DFT results

DFT-HSE06 predicts that the (110) surface of IrPt8 [I4/mmm] (11.7 Å film) has a computed band gap of 0.00 eV.
DFT-HSE06 gives the CaO4Pu(11-20) surface [R-3m] (7.7-Å-thick slab) a valence band maximum below the vacuum level of 5.40 eV.
DFT-r2SCAN predicts that Au10Ga9Sb9Zn2 [P31m] (dopants close together) (remark: doubtful: the reference from which the result counts may be unsound) has a pair binding energy (negative = bound) of -0.159 eV.
DFT-r2SCAN gives a Cu dopant on a Zn site (Cu_{Zn}) (site 1 of 3) in Mg2O7Zn5 [Imm2] (site fraction 1/10) a ΔE_sub of 2.54 eV.
EV93 gives M'-dysprosium orthotantalate (remark: not the ground state) a total magnetic moment per atom of 0.83 Bohr magnetons per atom.
DFT-r2SCAN gives Cr2Mn2TaV7 [I4mm] a near-Fermi-level density of states (DOS, window half-width ≈ 0.4 eV) of 0.840 states/eV per atom and a ΔH_mix relative to V4CrMn (P4/mmm) and Ta4CrMn (P4/mmm) of 20.15 meV/atom.
DFT (LDA) gives the (100) surface of LaIr2Ge2 [P4/nmm] (4.3 Å film) a workfunction of 4.28 eV.
DFT-PBEsol predicts that Br6Li3Lu [C2] has a computed largest spacing between adjacent energy levels near the Fermi level of 4.395 eV and a computed energy gap between occupied and unoccupied states of 4.395 eV.
TM gives Al4FeGe2Sc2 [I4/mmm] a near-Fermi-level density of states (DOS, window half-width ≈ 0.2 eV) of 0.444 states/eV per atom.
DFT-PBEsol predicts that BaNi3 [P63/mmc] (remark: without LO-TO splitting) has a maximum zone-center phonon frequency (no LO-TO splitting) of 273 cm-1.
MACE-MPA-0 (machine-learned potential) predicts that a neutral Cd vacancy in a sheet of VCdI4 (36-atom cell, from the pure elements) has a formation energy of 0.58 eV.
r²SCAN+D3(BJ)+SOC gives Bi2S3Sb2Te3 [Pm] a volume per atom of 30.2 A^3/atom.
PBEsol+SOC predicts that the HoIn3(1 1 1) surface [Pm-3m] (5.3-Å-thick slab) has a computed band gap of 0.00 eV.
DFT-r2SCAN predicts that AuCu5Sn6 [R-3] has a lattice parameter a of 7.244 Å and a lattice constant c of 15.31 Å.
DFT-HSE06 gives the FePPd(1 0 0) surface [P4/nmm] (7.2-Å-thick slab) (remark: doubtful: it includes the strain energy of another functional's geometry) an E_surf of 0.04 J m⁻².
MACE-MPA-0 (machine-learned potential) gives scheelite-type uranous silicate a C44 of 68.96 GPa, a maximum zone-centre vibrational frequency of the computational cell of 810.3 cm-1, a Poisson's ratio (Hill) of 0.351, a longitudinal sound velocity v_l (polycrystalline) of 6.037 km/s, a transverse sound velocity v_t of the polycrystalline aggregate of 2.891 km/s and a Debye characteristic temperature from elastic data of 428.6 K.
AM05 gives a Cd dopant on a Ca site (Cd_{Ca}) in AgAu2Ca2In3Y [Cm] (site fraction 1/6) a near-Fermi-level density of states (DOS, window half-width ≈ 0.4 eV) of 0.479 states/eV per atom.
HSE12 predicts that a neutral Au-on-Pd antisite (site 2 of 5) in NbPd14Au [P4/mmm] (32-atom cell) has a near-Fermi-level density of states (DOS, window half-width ≈ 0.4 eV) of 0.538 states/eV per atom.
MS-PBEl predicts that the platinum monosilicide(1 0 1) surface [I4/mcm] (8.0-Å-thick slab) (remark: doubtful: it includes the strain energy of another functional's geometry) has an E_surf of 1.51 J m⁻².
PET-MAD-S 1.6 (machine-learned potential) gives NbPd12Sb2Zr [I4/mmm] an arithmetic mean of the Voigt and Reuss shear moduli of 50.44 GPa, an E_VRH of 135.3 GPa, a maximum zone-centre vibrational frequency of the computational cell of 178.0 cm-1, a ΔH_mix relative to ZrPd6Sb (P4/mmm) and NbPd6Sb (P4/mmm) of -2.051 meV/atom, a Poisson's ratio (Hill) of 0.342 and a longitudinal sound velocity v_l (polycrystalline) of 4.362 km/s.
PBEsol+SOC predicts that Ca5Ir3O6S6 [P-62m] has a total magnetic moment per atom of 0.13 Bohr magnetons per atom.
DFT-PBEsol predicts that a neutral S-site vacancy (V_{S}) in AgC2N2H4S [P-1] (60-atom host supercell) has an average displacement of first-nearest-neighbor atoms away from the defect site of -0.095 Å and a largest displacement of a host atom of 0.396 Å.
DFT-HSE06 gives a Br dopant on a F site (Br_{F}) (site 3 of 4) in Ba2F4O3W [Cc] (site fraction 1/16) a ΔE_sub of 2.98 eV.
DFT-PBEsol predicts that Ge4IrPd2Pt [Pm] has a volume per atom of 15.7 A^3/atom.
PET-OMat-S (machine-learned potential) predicts that ErSiTi [P4/nmm] has a volume per atom of 20.1 A^3/atom.
HSEsol gives a vanadium dopant on a Ti site in Cs2P2Ti [Ibam] (site fraction 1/6) a computed largest spacing between adjacent energy levels near the Fermi level of 0.721 eV, a computed energy gap between occupied and unoccupied states of 0.721 eV, a total spin magnetic moment of the cell of 1 Bohr magnetons and a highest spin moment of any atom of 0.926 Bohr magnetons.
r²SCAN+D3(BJ) predicts that the CaK2S4Sn2(1 0 0) surface [C2/m] (6.5-Å-thick slab) has an E_surf of 0.37 J m⁻².
DFT-HSE06 predicts that the Hg2SeTe3Zn2(11-20) surface [P3m1] (4.4-Å-thick slab) has an electron affinity χ of 3.28 eV.
DFT-r2SCAN gives Pd substituting for Rh (next to 4 Mg and 4 Y) in MgY2Rh3 [P-3m1] (1 in 18) a near-Fermi-level density of states (DOS, window half-width ≈ 0.4 eV) of 0.331 states/eV per atom.
DFT-HSE06 gives B substituting for Sn in stannite Cu2HgSnSe4 [I-42m] (1 in 4) (remark: doubtful: it includes the strain energy of another functional's geometry) a ΔE_sub of 1.78 eV.
MS-B86bl gives a (110) slab of InNbZr2 (~12 Å thick) a near-Fermi-level density of states (DOS, window half-width ≈ 0.2 eV) of 1.127 states/eV per atom.
DFT-HSE06 gives Sc2CoSiGe [C2/m] a volume per atom of 16.3 A^3/atom.